At the DFT (r2SCAN) level, the sodium actinium sulfide NaAcS2 (space group R-3m) (temperature: 300) shows a phonon thermal conductivity along the c axis at 300 K from r2SCAN Boltzmann transport calculations of 1.14 W/(m K).
At the DFT (r2SCAN) level, Sr2ZnAsN (space group P21/m) (temperature: 300) shows a phonon thermal conductivity along the c axis at 300 K from r2SCAN Boltzmann transport calculations of 2.62 W/(m K).
According to r2SCAN+rVV10, Cu2CdSiS4 (space group I-42m) (temperature: 300) has a phonon thermal conductivity along the c axis at 300 K from r2SCAN Boltzmann transport calculations of 3.81 W/(m K).
At the r2SCAN+rVV10 level, HgCdTeSe (space group I212121) (temperature: 300) shows a phonon thermal conductivity along the c axis at 300 K from r2SCAN Boltzmann transport calculations of 0.44 W/(m K).
According to DFT (r2SCAN), the strontium zinc oxide SrZn2O3 (space group Cmc21) (temperature: 300, grain: 20) has a phonon thermal conductivity along the c axis at 300 K from r2SCAN Boltzmann transport calculations of 5.29 W/(m K).
At the DFT (r2SCAN) level, the magnesium mercury telluride MgHgTe2 (space group I-42d) (temperature: 300) shows a phonon thermal conductivity along the c axis at 300 K from r2SCAN Boltzmann transport calculations of 0.80 W/(m K).
According to DFT (r2SCAN), the gallium aluminum oxide Ga2Al4O9 (space group P-3c1) (temperature: 300, grain: 1) has a phonon thermal conductivity along the c axis at 300 K from r2SCAN Boltzmann transport calculations of 17.59 W/(m K).
At the DFT (r2SCAN) level, the copper mercury aluminum telluride CuHg2AlTe4 (space group I-42m) (temperature: 300, grain: 20) shows a phonon thermal conductivity along the c axis at 300 K from r2SCAN Boltzmann transport calculations of 1.04 W/(m K).
According to DFT (r2SCAN), the magnesium cadmium sulfide Mg3CdS4 (space group Pmn21) (temperature: 300) has a phonon thermal conductivity along the c axis at 300 K from r2SCAN Boltzmann transport calculations of 9.47 W/(m K).
According to DFT (r2SCAN), chalcopyrite copper indium disulfide (space group I-42d) (temperature: 300) has a phonon thermal conductivity along the c axis at 300 K from r2SCAN Boltzmann transport calculations of 9.65 W/(m K). When CuInS2 (I-42d) is measured, the thermal conductivity is 0.037 W/(cm K) (chalcopyrite).
According to r2SCAN+rVV10, germanium ditelluride (space group P21/c) (temperature: 300) has a phonon thermal conductivity along the c axis at 300 K from r2SCAN Boltzmann transport calculations of 0.87 W/(m K).
According to DFT (r2SCAN), Sr2Ti3O8 (space group Pmmn) (temperature: 300) has a phonon thermal conductivity along the c axis at 300 K from r2SCAN Boltzmann transport calculations of 4.05 W/(m K).
At the r2SCAN+rVV10 level, IrPSe4 (space group P2/m) (temperature: 300) shows a phonon thermal conductivity along the c axis at 300 K from r2SCAN Boltzmann transport calculations of 23.01 W/(m K).
According to DFT (r2SCAN), Cu3PSe2S2 (space group C2) (temperature: 300) has a phonon thermal conductivity along the c axis at 300 K from r2SCAN Boltzmann transport calculations of 3.07 W/(m K).
According to DFT (r2SCAN), the barium strontium oxide Ba3Sr4O7 (space group R-3m) (temperature: 300) has a phonon thermal conductivity along the c axis at 300 K from r2SCAN Boltzmann transport calculations of 3.47 W/(m K).
According to r2SCAN+rVV10, AgMgGaTe3 (space group C2221) (temperature: 300) has a phonon thermal conductivity along the c axis at 300 K from r2SCAN Boltzmann transport calculations of 2.01 W/(m K).
At the DFT (r2SCAN) level, ZnBeSi2N4 (space group Pc) (temperature: 300) shows a phonon thermal conductivity along the c axis at 300 K from r2SCAN Boltzmann transport calculations of 39.67 W/(m K).
At the DFT (r2SCAN) level, Cu2MgSiTe4 (space group I-42m) (temperature: 300, grain: 20) shows a phonon thermal conductivity along the c axis at 300 K from r2SCAN Boltzmann transport calculations of 5.23 W/(m K).
According to DFT (r2SCAN), the magnesium cadmium zinc telluride MgCdZn2Te4 (space group I-4) (temperature: 300) has a phonon thermal conductivity along the c axis at 300 K from r2SCAN Boltzmann transport calculations of 6.70 W/(m K).
According to DFT (r2SCAN), the strontium calcium phosphide SrCaP2 (space group P-62m) (temperature: 300, grain: 20) has a phonon thermal conductivity along the c axis at 300 K from r2SCAN Boltzmann transport calculations of 3.72 W/(m K).
At the r2SCAN+rVV10 level, Ag2ZnSiTe4 (space group I-4) (temperature: 300) shows a phonon thermal conductivity along the c axis at 300 K from r2SCAN Boltzmann transport calculations of 1.01 W/(m K).
According to DFT (r2SCAN), chalcopyrite copper gallium ditelluride (temperature: 300) has a phonon thermal conductivity along the c axis at 300 K from r2SCAN Boltzmann transport calculations of 11.86 W/(m K). As measured, it has a thermal conductivity of 0.064 W/(cm K), or 6.4 W/(m K) (chalcopyrite).
According to DFT (r2SCAN), the tantalum niobium oxide TaNbO4 (space group I41md) (temperature: 300, grain: 20) has a phonon thermal conductivity along the c axis at 300 K from r2SCAN Boltzmann transport calculations of 3.03 W/(m K).
According to r2SCAN+rVV10, Be4Te3Se (space group I-42m) (temperature: 300) has a phonon thermal conductivity along the c axis at 300 K from r2SCAN Boltzmann transport calculations of 39.99 W/(m K).
At the DFT (r2SCAN) level, α-aluminium trifluoride (temperature: 300, grain: 20) shows a phonon thermal conductivity along the c axis at 300 K from r2SCAN Boltzmann transport calculations of 25.51 W/(m K). Experimentally, AlF3 (phase not stated) has a thermal conductivity of 0.31 W/(m K) (cross-plane, 0.194-0.544 um film on sapphire).
At the DFT (r2SCAN) level, Cu2ZnSiSe3S (space group P1) (temperature: 300) shows a phonon thermal conductivity along the c axis at 300 K from r2SCAN Boltzmann transport calculations of 4.33 W/(m K).
At the DFT (r2SCAN) level, the copper cadmium aluminum telluride CuCdAlTe3 (space group C2221) (temperature: 300) shows a phonon thermal conductivity along the c axis at 300 K from r2SCAN Boltzmann transport calculations of 4.90 W/(m K).
At the DFT (r2SCAN) level, the magnesium tantalum nitride Mg2TaN3 (space group Cmc21) (temperature: 300, grain: 1) shows a phonon thermal conductivity along the c axis at 300 K from r2SCAN Boltzmann transport calculations of 37.55 W/(m K).
According to DFT (r2SCAN), kesterite Ag2ZnGeS4 (space group I-4) has a phonon thermal conductivity along the c axis at 300 K from r2SCAN Boltzmann transport calculations of 0.66 W/(m K).
At the DFT (r2SCAN) level, Sc3Ga5O12 (space group Pm) (temperature: 300) shows a phonon thermal conductivity along the c axis at 300 K from r2SCAN Boltzmann transport calculations of 10.50 W/(m K).
At the DFT (r2SCAN) level, ZnAl2GeN4 (space group Pmn21) (temperature: 300) shows a phonon thermal conductivity along the c axis at 300 K from r2SCAN Boltzmann transport calculations of 74.42 W/(m K).
At the r2SCAN+rVV10 level, Cd5TeS4 (space group I-4) (temperature: 300) shows a phonon thermal conductivity along the c axis at 300 K from r2SCAN Boltzmann transport calculations of 4.26 W/(m K).